Simulation summary

CdZnTe2 (R3m) | PBEsol+U | calculated direct band gap: 0.550 eV
zincblende mercury(II) telluride | B3LYP | calculated direct band gap: 0.507 eV [measured: band gap 0.0 eV (zincblende, 298 K, zero-gap, direct)]